amorphous In-Ga-Zn oxide (In:Ga:Zn = 5:1:6), O atom (neighbours Zn at 1.94 Å (which has 5 O), In at 2.04 Å (6 O), In at 2.18 Å (4 O); 3.98 Å from the defect) at an O vacancy (charge 0; the missing O was bonded to 2 In, 1 Ga and 1 Zn; nearest metals Ga at 1.6 Å, In at 1.8 Å, Zn at 2.3 Å, In at 2.7 Å and In at 3.5 Å)
functional: DFT (r2SCAN)
remark: not checked against measurements; a learned potential made the glass; with the core hole its sign may differ
initial-state chemical shift of the O 1s binding energy from its mean in the defect-free film: -0.29 eV
O 1s binding energy shift in the initial-state approximation, relative to the same atom without the defect: -0.32 eV

inward H diffusion step at the NiAl(110) surface terminated by Al and Ni, the most weakly bound atom of an adsorbed layer of 10.0 H atoms/nm² (7 per cell), with the others left on the surface, from its most stable site on the surface to that up to 2.15 Å deep
functional: rev-vdW-DF2
remark: not checked against measurements
overall energy barrier without zero-point correction: 1.02 eV
barrier zero-point correction ΔZPE: 0 eV
pre-exponential factor at 300 °C: 7.9e+12 s⁻¹

non-crystalline Al$_2$O$_3$ with 7.2 surface OH groups per square nanometer, reaction [C4H12NSi]* + Mo(CO)6 → [C4H12NSi]Mo(CO)5* + CO at a full inhibitor layer of bis(dimethylamino)dimethylsilane (bound by SiMe2(NMe2)2 + H* → SiC4H12N* + C2H7N; 1.8 per nm²), less one molecule per cell,, 1.11 nm² cell, gas at 10 Pa
functional: transition-state theory on HSE06-D3(BJ)//r²SCAN+rVV10
remark: not checked against measurements; one patch of a glass that a learned potential made; the slab has a lower form; with estimated vibrations
base-10 logarithm of the unimolecular rate constant from the adsorbed state in s⁻¹ at 250 °C: -4.1

zinc blende ZnO with Cd on 16.7% of the cation sites, stress-free, one quasi-random Zn40Cd8O48 cell
functional: DFT (LDA)
remark: not checked against measurements
unit-cell edge length a: 4.569 angstrom

zinc-blende AlAs in F-43m, interstitial Pd
functional: r²SCAN with HSE06 band edges
remark: a lower state may be missing
E$_{ZPL}$ (electron capture, initial charge +1): 1.74 eV
reorganisation energy λ for electron capture by a centre of charge +1: 0.31 eV
spectral width of the emission at T = 300 K (e⁻ capture, initial q = +1): 0.31 eV

BaTiO$_3$ with the perovskite structure, (001) film clamped to the lattice of SrMoO3, space group Cm, pseudocubic axes a ≤ b
functional: DFT (LDA)
remark: not checked against measurements; the cell is polar, so this may be a frozen ferroelectric's response
P$_{ion}$ (formal charges): 17.2 μC cm⁻²

La$_2$Rh$_3$Si$_5$ in Ibam, r2SCAN structure, axes c < a < b
functional: LAK + Boltzmann transport with a constant mean free path
remark: not checked against measurements
transverse Lorentz-force magnetoresistance Δρ/ρ (mean over three axes, B × MFP = 100 T nm): 6.1 %
transverse Lorentz-force magnetoresistance Δρ/ρ (mean over three axes, B × MFP = 1000 T nm): 110 %
longitudinal Lorentz-force magnetoresistance Δρ/ρ$_0$ (three-axis mean, B × mean free path = 100 T nm): 3.1 %
longitudinal Lorentz-force magnetoresistance Δρ/ρ$_0$ (three-axis mean, B × mean free path = 1000 T nm): 39 %

amorphous InGaZnO_x (In/Ga/Zn molar ratio 1/4/1), Ga atom (bonded to 6 O; 3.44 Å from the defect) at interstitial H (charge +1; as a hydroxyl; nearest metals In at 2.4 Å, Ga at 2.5 Å, Ga at 2.6 Å, Ga at 2.8 Å and Ga at 3.0 Å)
functional: LAK on r²SCAN geometries
remark: such values missed their lab check; a learned potential made the glass; the sign means little, as η is near 1
⁷¹Ga quadrupolar coupling constant C_Q: 12.1 MHz

ruthenium aluminide (RuAl) in Pm-3m, complex formed by two interstitial oxygen atoms, CsCl type structure, 108-site supercell, 3.73 Å apart, sharing no host neighbours, each O beside 2 Al and 3 Ru
functional: DFT (r2SCAN)
V$_{rel}$(pair) − ΣV_rel(isolated defects): 0.3 Å³
maximum host-atom displacement: 0.32 angstrom
Bader charge on O: -1.42 e
closest O-Al contact: 1.81 angstrom

atomic Cl on the hydroxylated monoclinic ZrO$_2$(-111) surface carrying 4.5 bridging OH groups per nm², coverage 0.75 per nm²
functional: r²SCAN+rVV10
E$_{def}$(surface): 1.91 eV
interaction energy of the deformed adsorbate and surface: -3.50 eV
nonlocal dispersion contribution to the adsorption energy: -0.16 eV
ΔZPVE upon adsorption: 0.03 eV
largest harmonic wavenumber of the adsorbed species: 261 cm-1

low-density amorphous InGaZnO$_4$ (4.75 g/cm³), Ga atom (bonded to 4 O; 3.46 Å from the defect) at interstitial H (charge -1; as H on metal; nearest metals Zn at 1.7 Å, In at 1.8 Å, Zn at 2.9 Å, In at 3.2 Å and Ga at 3.3 Å)
functional: DFT (r2SCAN)
remark: not checked against measurements; a learned potential made the glass; usually not the lowest form at this charge; without the cell's charged background, about 0.2 eV higher per unit of positive charge; with the core hole its sign may differ
initial-state chemical shift of the Ga 1s binding energy from its mean in the defect-free film: 0.06 eV
Ga 1s binding energy shift in the initial-state approximation, relative to the same atom without the defect: -0.17 eV

non-crystalline SiO$_2$ with 4.1 surface OH groups per square nanometer, reaction O-H* + Ru(tmm)(CO)3 → O-Ru(CO)3(tmm·H)* (Ru(tmm)(CO)3 = tricarbonyl(trimethylenemethane)ruthenium) at a full inhibitor layer of 2,2,6,6-tetramethyl-3,5-heptanedione (enol) (bound by Hthd + OH* → C11H19O2* + H2O; 1.4 per nm²), less one molecule per cell,, 1.45 nm² cell
functional: ωB97M-V//r²SCAN+rVV10
remark: not checked against measurements; one patch of a glass that a learned potential made; the slab has a lower form
ΔE$_{TS}$ (vs. separated reactants): 0.27 eV
reaction barrier from the adsorbed state: 1.15 eV
increase in TS energy caused by the inhibitor, relative to the uninhibited surface, each at its best site: 0.13 eV
reaction energy from the separated reactants to the adsorbed products: -1.01 eV

wurtzite CdSe in P63mc, Ru on Cd's site
functional: r²SCAN+rVV10
remark: this charge state isn't settled
QTAIM charge of the Ru atom with the defect in the 0 charge state: 0.66 e

formation of neutral [Ca(HO$_2$)(OH)(H$_2$O)$_5$] and H⁺ from the [Ca(HO$_2$)(H$_2$O)$_6$]⁺ cation in water, ligand, in any protonation state: peroxide
functional: r²SCAN-D4/SMD//B3LYP-D4 with 12 explicit outer waters
remark: the same calculation in ωB97M-V/SMD missed its lab check; the method's mean absolute error on like measurements is 2.6 log units
pKa (25 °C): 10.2

InGaZnO4 (R3m) with Al on 4% of the Zn sites (4.9×10²⁰ cm⁻³), crystal with Ga and Zn in separate layers, periodic array of neutral dopants, at the undoped r2SCAN lattice, no spin-orbit coupling
functional: DFT (r2SCAN)
remark: not checked against measurements
doped-to-undoped band velocity ratio at the Fermi surface, corrected for supercell band folding: 1
Bloch character of the unfolded band at the Fermi energy: 99 %
Al band character at E$_F$: 0.2 %
pre-doping band weight on the replaced atom at E$_F$: 0.3 %

SnF4(001), reaction Sn* + 4 F* + 2 HCl(g) → Sn vacancy + SnF2Cl2(g) + 2 HF(g) at a top Sn atom (originally bonded to 6 F), 1.65 nm² cell
functional: HSE06-D3(BJ)//r²SCAN+rVV10
remark: r2SCAN+rVV10 missed its lab check on which materials etch
ΔE$_{overall}$ per atom removed: 3.08 eV

Si:Te (Fd-3m, [Te] = 7.7×10²⁰ cm⁻³, 1.56% of Si sites), periodic array of neutral dopants, at the undoped r2SCAN lattice, no spin-orbit coupling
functional: TASK on r²SCAN geometries
remark: not checked against measurements
free-electron density normalized to the dopant density (n/N$_{dop}$): 2

4H-polytype SiC, (000-1) surface with bilayer steps, remaining dangling bonds terminated by H, reaction SiHCl3(g) → SiHCl2* + Cl* (dissociative adsorption) at two neighbouring atoms of a step's edge (bare Si and bare Si), 2.62 nm² cell
functional: RPBE//r²SCAN+rVV10
remark: r2SCAN+rVV10 missed its lab check on barriers; a lower path may exist; a spin crossing wasn't calculated; its electronic state is in doubt
energy barrier measured from the adsorbed state: 0.37 eV
reverse activation barrier E$_a$(rev): 2.48 eV
overall kinetic barrier (largest cumulative energy climb between any state and a later one): 0.53 eV

conversion of the adsorbates Al(CH$_3$CH(CH$_2$)CH$_3$)3Cl and Ta(CH$_3$)$_3$Cl into the adsorbates Al(CH$_3$CH(CH$_2$)CH$_3$)2Cl and Ta(CH$_3$CH(CH$_2$)CH$_3$)(CH$_3$)$_3$Cl on Al$_3$Ta(110) terminated by aluminum
functional: RPBE//rev-vdW-DF2
remark: this method puts whole depositions too far uphill; a pose with a barely broken bond is lower
reaction energy with each species adsorbed separately: 1.11 eV

an N vacancy near the interface of Si3N4 on the polar faces of GaN, 0.8 Å into the GaN from interface 2, the N face, (000-1), of GaN against Si3N4, total charge +2, reaction: H in the N vacancy → the vacancy + H on a nearby anion
functional: r²SCAN + harmonic transition-state theory
remark: one path at one site in one model; only H's modes are counted; no tunnelling; not checked against measurements
deuterium kinetic isotope effect (k$_H$/k$_D$) on the forward rate constant at 125 °C: 2.0
deuterium kinetic isotope effect (k$_H$/k$_D$) on the forward rate constant at 400 °C: 1.6
factor by which the reverse reaction is faster with hydrogen than with deuterium at 125 °C: 5.6
factor by which the reverse reaction is faster with hydrogen than with deuterium at 400 °C: 2.8

bare Al(111) slab, surface Al atom (bonded to 6 Al, and to F of the adsorbate; 0.4 Å above the adsorbate-free surface's top heavy atom) beside reacted CF2 (split into CF (on Al) and F (on Al)), coverage 0.91 per nm²
functional: RPBE ΔSCF on r²SCAN+rVV10 geometries
remark: its lab check passed, but had no case like this; other products may be lower
Al 2p3/2 core-level binding energy (CLBE, Fermi-level reference, aligned to one measured peak): 72.96 eV
XPS chemical shift of Al 2p3/2 from the substrate component: 0.31 eV

Ru(acac)3 adsorbed on Ru/Si-terminated CsCl-type RuSi(110), acac: acetylacetonate
functional: detailed balance with unit sticking on rev-vdW-DF2
remark: this method missed its lab check on binding energies
base-10 logarithm of the desorption rate constant in s⁻¹ at 200 °C: 10.1
base-10 logarithm of the desorption rate constant in s⁻¹ at 300 °C: 12.3
base-10 logarithm of the desorption rate constant in s⁻¹ at 400 °C: 13.9

W in Im-3m, solute Cu on the (110) surface, unreconstructed, with the step along [1-11], on the vicinal (5 4 -1) surface with terraces 11.6 Å wide, one Cu per 8.2 Å of step, with Cu as an adatom on the terrace
functional: DFT (PBEsol)
height h above the ideal (unrelaxed) terrace: 1.81 angstrom
closest Cu-W contact: 2.50 angstrom

S-Al$_2$CuMg
functional: RPBE
remark: not checked against measurements
(ħω_p,a)²: 45.3 eV²
square of the intraband plasma energy along the b axis: 29.5 eV²
c-axis Drude plasma energy squared: 47.4 eV²

CH$_3$NC(CH$_3$)NC* → CH$_3$CNCH$_3$* + CN* on Cu(111)
functional: harmonic transition-state theory on rev-vdW-DF2
remark: this method missed its lab check on barriers
log₁₀ of the forward rate constant k$_f$ (s⁻¹) at 200 °C: -0.8
log₁₀ of the forward rate constant k$_f$ (s⁻¹) at 300 °C: 1.7
log₁₀ of the forward rate constant k$_f$ (s⁻¹) at 400 °C: 3.4
log10 of the reverse reaction rate per site in s⁻¹ at unit coverages and 300 °C: 1.7

L12 TiPd$_3$, r2SCAN structure
functional: PBEsol + Boltzmann transport with a constant mean free path
remark: the same calculation in r2SCAN missed its lab check; the mean Hall coefficient's sign depends on the scattering that is assumed
ordinary Hall effect (OHE) coefficient at 295 K (weak field, negative for electrons): -12.0 ×10⁻¹⁰ m³/C

gas-phase dissociative electron attachment e⁻ + YCp2 → YCp⁻ + Cp
functional: B2GP-PLYP-D3(BJ)//ωB97X-D3(BJ)
remark: not checked against measurements
reaction threshold energy from thermochemistry at 0 K: 3.95 eV

reaction Si2H6* + Br* → SiH3SiH2* + HBr* on Si-terminated C54-TiSi2(111) precovered with 8.8 Br per nm², 1.36 nm² cell
functional: rev-vdW-DF2
remark: the layer has a lower arrangement that the search missed; the barrier may be too high, as the path starts above the reactants' lowest state; the surface itself rearranges; the layer rearranges into a lower form than its reference; the search may have missed a lower arrangement of the layer; may include a further rebuilding of the surface; the layer is metastable
d$_{TS}$(Si-H), breaking bond: 2.02 angstrom
d$_{TS}$(H-Br), forming bond: 1.61 angstrom
imaginary frequency of the transition state (magnitude, rigid slab): 204 cm-1
Bader charge on the adsorbate in the transition state (net): -0.14 e
ZPE correction to the forward barrier: -0.09 eV

free-standing Hf$_{0.5}$Zr$_{0.5}$O$_2$ slab (parent phase: polar orthorhombic Pca21, orientation: (001), cation layers: 6), polar axis c, Hf and Zr in alternate planes, with 3 H2O taken up on each face and 1 × (H⁺ taken off on the positive face and H⁺ added on the negative face) per 26 Å² cell
functional: HSE06 on r²SCAN+rVV10 geometries
remark: not checked against measurements
surface energy per unit area (mean of both faces, relative to the crystal and free H2O at 0 K): -0.38 J m⁻²
energy measured from the monoclinic (P21/c) bulk and a reservoir of free H$_2$O at 0 K: -37.7 meV per cation
E$_{rel}$ of the parent crystal (reference: bulk monoclinic P21/c): 67.1 meV per cation

the gas-phase dissociation RuF(CO)⁺ → RuF + CO⁺
functional: ωB97M-V//ωB97X-D3(BJ)
remark: not checked against measurements; a ground state's spin is unsure
fragmentation energy at 0 K: 7.31 eV

Ru(cyclo[CH2CHCHCHCHCH])(PhEt) adsorbed on Ru(10-15), PhEt: ethylbenzene
functional: rev-vdW-DF2
remark: some starts fell apart, so it may be short-lived
shortest adsorbate-surface Ru-Ru bond length: 2.53 angstrom
minimum bond length from adsorbed-species carbon to surface ruthenium: 2.13 angstrom
maximum C–C bond distance in the adsorbate: 1.53 angstrom
maximum Ru–C bond distance in the adsorbate: 2.45 angstrom

amorphous Si3N4 with 4.3 NH2 and 4.3 NH per nm², C6H6 adsorbed, 1.16 nm² cell
functional: transition-state theory on HSE06-D3(BJ)//r²SCAN+rVV10
remark: not checked against measurements; one patch of a glass that a learned potential made; the slab has a lower form
Arrhenius activation energy for molecular desorption (250 °C): 0.52 eV
log10 of the molecular desorption rate constant in s⁻¹ at 150 °C: 8.8
log10 of the molecular desorption rate constant in s⁻¹ at 250 °C: 10.0
log10 of the molecular desorption rate constant in s⁻¹ at 350 °C: 10.8
log10 of the molecular desorption rate constant in s⁻¹ at 450 °C: 11.3